Computed values

Si dangling bond (backed by three C) with B in place of the Si near the interface of SiO2 on the polar faces of 4H-SiC (model 3), 0.7 Å inside 4H-SiC from interface 1, SiO2/4H-SiC on the (0001) Si face / DFT-HSE06 (remark: one site in one model; this method missed its lab check) / isotropic part of the 11B hyperfine tensor at the atom with the largest spin, charge state -1 38.3 MHz